Q: What does r²SCAN+DMFT at 600 K with a fixed double counting give for Fe7Ga in I4/mmm?
A: The sensitivity of the electrical resistivity to a factor-of-ten decrease in the assumed scattering rate is 4 %, the DMFT power factor in the paramagnetic state at 600 K is 0.1 μW/(cm K²) and the electronic contribution to the thermal conductivity of the paramagnetic phase at 600 K (DMFT) is 12.0 W/mK.

Q: What does r²SCAN+DMFT at 600 K with a fixed double counting give for Mn6Co5Ge in Cmmm?
A: The sensitivity of the electrical resistivity to a factor-of-ten decrease in the assumed scattering rate is 2 %, the DMFT power factor in the paramagnetic state at 600 K is 0.1 μW/(cm K²) and the electronic contribution to the thermal conductivity of the paramagnetic phase at 600 K (DMFT) is 10.6 W/mK.